Formula	Space group	Case	Functional	Remark	Result
AgAuTe	C2/m	S substituting for Te, 12.5% S	DFT (PBEsol)	-	lattice parameter a 7.505 angstrom; unit-cell parameter b 6.639 angstrom; c 5.575 angstrom; doped-site bond distance d_avg, averaged over the 4 nearest neighbours 2.489 angstrom; volume change per atom -1.643 %
Zr2VAl3	R-3m	neutral Zr vacancy, 24-atom cell	DFT (PBEsol)	doubtful	total spin moment per cell 0.705 Bohr magnetons
trigonal Cs2LiIrBr6	P-3m1, trigonal	Cl incorporated on the Br sublattice (Cl_Br), 1 out of 18	HSE06 hybrid DFT	-	theoretical largest eigenvalue gap in the neighborhood of the Fermi level 3.215 eV; theoretical HOMO-LUMO energy gap ΔEHL 3.215 eV
tetragonal Hf2ZnIn(1 1 0) surface	P4/mmm, tetragonal	t_film = 6.4 Å	MS-PBEl	-	electronic density of states near the Fermi level (within about 0.2 eV) 1.016 states/eV per atom
monoclinic Na4LiSbO5	Cm, monoclinic	-	N12	-	formation energy from the elements -1.5 eV per atom
orthorhombic V3MoGe8	Immm, orthorhombic	-	MS2	-	electronic density of states near the Fermi level (within about 0.4 eV) 0.428 states/eV per atom
hexagonal ScAgGe	P-62m, hexagonal	-	HSE06 hybrid DFT	-	formation energy from the elements -0.6 eV per atom
monoclinic Sr2MnZnO2S2	Cm, monoclinic	-	SOGGA	-	theoretical largest eigenvalue gap in the neighborhood of the Fermi level 1.341 eV; theoretical HOMO-LUMO energy gap ΔEHL 1.341 eV